Simulation summary

According to r²SCAN+rVV10, the reaction O-Si(OEt)3* + H2O → O-Si(OH)(OEt)2* + EtOH (co-reactant's ligand exchange; following O-H* + Si(OEt)4 → O-Si(OEt)3* + EtOH; the grafted Si is bonded to one O of the surface) on OH-terminated amorphous SiO2 (4.1 OH/nm²) (lateral cell area of 1.45 nm²) (remark: one patch of a glass that a learned potential made) has a Bader charge of the reacting Si atom at the transition state of 3.33 e. According to r²SCAN+rVV10, the etch step (*N)2(*NH)SiF + HF(g) → (*N)2SiF2···*NH2 (HF adding across the Si-N back bond (to *NH); biaxially strained by -2%) on β-Si3N4(0001) with 6.0 NH2 and 6.0 NH per nm² (1.44 nm² cell) (remark: charges from the smooth valence density) has a Bader charge of the reacting Si atom at the transition state of 3.14 e, a Bader charge of the reacting N atom at the transition state of -1.89 e, a Bader charge of the reacting F atom at the transition state of -0.83 e and a Bader charge of the reacting H atom at the transition state of 0.56 e.